Within DFT-LDA, titanium vanadium germanide (TiVGe) (space group No. 139) (remark: doubtful: it includes the strain energy of another functional's geometry) is found to have a formation energy of -0.63 eV/atom.
Within DFT (PBEsol), In2AlNAs2 (space group No. 119) is found to have a formation energy of -0.08 eV/atom.
distrontium silicate (Sr2SiO4) (space group No. 70) was studied in DFT (r2SCAN), where its formation energy equals -3.25 eV/atom. Experiment gives Sr2SiO4 (phase not stated) a formation enthalpy of -2304.5 kJ/mol (298 K).
Within DFT (PBEsol), ordered In0.5Ga0.5S0.5Se0.5 (space group No. 31) is found to have a formation energy of -0.51 eV/atom.
hafnium vanadium tin sulfide (Hf2VSnS8) (space group No. 10) was studied in DFT (r2SCAN) (remark: doubtful: it includes the strain energy of another functional's geometry), where its formation energy equals -1.24 eV/atom.
A two-dimensional structure of 1T-platinum(IV) selenide (1 layer) was studied in DFT-LDA, where its formation energy equals -0.33 eV/atom.
Within hybrid DFT (HSE06), Mn2Ag2AlS6 (space group C2/m) (remark: doubtful: it includes the strain energy of another functional's geometry) is found to have a formation energy of -0.58 eV/atom.
Within vdW-DF2, niobium vanadium sulfide (Nb3VS12) (space group No. 1) (remark: doubtful: it includes the strain energy of another functional's geometry) is found to have a formation energy of -0.87 eV/atom.